| Formula | Symmetry | Case | Theory | Remark | Minimum stable charge state [e] |
|---|---|---|---|---|---|
| α-silicon nitride | P31c, no. 159 | Au(i) | DD-RSH-CAM | a lower state may be missing; a further charge may be stable; the carriers may be the host's own; a charge may not be stable; this method missed its lab check | -5 |
| α-germanium telluride | R3m, no. 160 | Ru(Ge) | HSE06 | a charge may not be stable; this method missed its lab check | -4 |
| wurtzite cadmium selenide | - | P(Se) | DD-RSH-CAM | a lower state may be missing; a further charge may be stable; this method missed its lab check | -1 |
| Al7BN8 | Cm, no. 8 | As(i), ordered alloy | DD-RSH-CAM | a lower state may be missing; a further charge may be stable; the carriers may be the host's own; a charge may not be stable; this method missed its lab check | -3 |